DFT results

When Y3AsO6 in R-3 is calculated with MACE-MPA-0 (machine-learned potential), the mean atomic volume is 15 Å^3/atom. We ran DFT (r2SCAN) on Na6SnS4 in P63mc (remark: doubtful) and found that its harmonic average of the effective mass of holes over crystal directions is 1.525 m_0. We ran MN12-SX on 2H-copper aluminum oxide (+6.75% shear strain between [1-100] and [0001]) and found that its calculated lowest direct bandgap is 4.082 eV. We ran LAK on NaIBr6 in P-1 and found that its calculated lowest direct bandgap is 1.946 eV. We ran PET-OMat-S (machine-learned potential) on Ti5Ga2 in C2/m and found that its K0 is 112 GPa. When Ti4AlC2Te in P-6m2 is calculated with DFT (r2SCAN), the ΔEf is -0.8 eV per atom. We ran DFT (PBEsol) on LaTaN2O in Fmmm (-1.5% uniaxial strain along [100]) and found that its harmonic average of the effective mass of holes over crystal directions is 0.294 m_0, its strain energy Es is 3.387 meV/atom and its longitudinal stress in uniaxial tension (+) or compression (−) is -5.489 GPa. We ran hybrid DFT (HSE06) on L10 FeNi in P4/mmm (+2.4% uniaxial strain along [001]) and found that its DOS within ~0.2 eV of EF is 0.381 states/eV per atom, its spin polarization near EF is -49.32 % and its max. atomic spin moment ms is 3.036 Bohr magnetons. Measurements on unstrained Fe0.5Ni0.5 (alloy, Fm-3m) find an ordered moment of 2.54 μB (single crystal, for Fe, 300 K, disordered, neutron scattering).